Formula	Space group	Theory	Volume [A^3/atom]
Ti₃NbS₆	R3̄	r2SCAN meta-GGA	18